DFT results

Calculations on a-AlMgHfSiOx (Al:Mg:Hf:Si = 41:27:18:14) with r²SCAN with HSE06's shift (remark: a learned potential made the glass) yield a calculated Tauc-plot optical bandgap of 5.98 eV and an index of refraction (n) for 633 nm light of 1.726. Calculations on a-Ge–As–Sb–S (25 at.% Ge, 18 at.% As, 20 at.% Sb and 37 at.% S) with r2SCAN meta-GGA (remark: a learned potential made the glass) yield a static relative permittivity ε_r of 17.7. With r2SCAN meta-GGA, we obtain for a-AlMgZrOx (Al:Mg:Zr = 60:34:6) (remark: a learned potential made the glass) a static relative permittivity ε_r of 9.95. With r²SCAN with HSE06's shift, we obtain for a-GeAsSe (atomic ratio Ge:As:Se = 10:40:50) (remark: a learned potential made the glass; this method failed a lab check: Tauc gap, between like materials) a calculated Tauc-plot optical bandgap of 1.40 eV. Calculations on a-Ge–Te (42 at.% Ge and 58 at.% Te) with r²SCAN+rVV10 (remark: a learned potential made the glass) yield a density of 5.574 g/cc, a modulus of elasticity of 28.9 GPa, an average coordination number of 2.82, a mean bond length of 2.712 Å and a formation energy per atom of 0.0541 eV per atom. With r²SCAN+rVV10, we obtain for a-C:H (23 at.% H, 2.461 g/cc) (remark: a learned potential made the glass) a modulus of elasticity of 338 GPa, an average coordination number of 3.41, a mean bond length of 1.482 Å, a formation energy per atom of 0.388 eV per atom and a pressure P of 12 GPa. Calculations on a-SnZnMgGaOx (Sn:Zn:Mg:Ga = 31:30:24:15) with r²SCAN with HSE06's shift (remark: a learned potential made the glass) yield an index of refraction (n) for 633 nm light of 1.967. Calculations on a-SiBMgOx (Si:B:Mg = 65:20:15) with r2SCAN meta-GGA (remark: a learned potential made the glass) yield a static relative permittivity ε_r of 4.55. With r2SCAN meta-GGA, we obtain for amorphous Hf40Zr36Y24 oxide (remark: a learned potential made the glass) a static relative permittivity ε_r of 21.9. Calculations on a-TaAlOx (Ta:Al = 68:32) with r²SCAN+rVV10 (remark: a learned potential made the glass) yield a density of 6.603 g/cc, a modulus of elasticity of 97.0 GPa, a mean number of nearest neighbours around a cation of 5.26, a mean bond length of 1.915 Å and a formation energy per atom of -3.07 eV per atom. With r²SCAN+D3, we obtain for a-Ge–As–Sb–Se (14 at.% Ge, 18 at.% As, 6 at.% Sb and 62 at.% Se) (remark: a learned potential made the glass) a formation energy per atom of -0.125 eV per atom. Calculations on a-Zr-Hf-Al-Si-O-N (cation ratio Zr:Hf:Al:Si = 64:16:12:8, N/(N+O) = 0.45) with r²SCAN with HSE06's shift (remark: a learned potential made the glass) yield a calculated Tauc-plot optical bandgap of 3.24 eV and an index of refraction (n) for 633 nm light of 2.442. With r²SCAN with HSE06's shift, we obtain for amorphous As32Si10Te58 (remark: a learned potential made the glass; this method failed a lab check: Tauc gap, between like materials) a calculated Tauc-plot optical bandgap of 0.886 eV. With r²SCAN with HSE06's shift, we obtain for amorphous Al57Ba22Ti21 oxide (remark: a learned potential made the glass) a calculated Tauc-plot optical bandgap of 4.90 eV and an index of refraction (n) for 633 nm light of 1.801. Calculations on a-HfAlOx (Hf:Al = 60:40) with r²SCAN+rVV10 (remark: a learned potential made the glass) yield a density of 7.509 g/cc, a modulus of elasticity of 156 GPa, a mean number of nearest neighbours around a cation of 5.78, a mean bond length of 2.015 Å and a formation energy per atom of -3.53 eV per atom. With r2SCAN meta-GGA, we obtain for a-TaTeOx (Ta:Te = 42:58) (remark: a learned potential made the glass) a static relative permittivity ε_r of 20.6.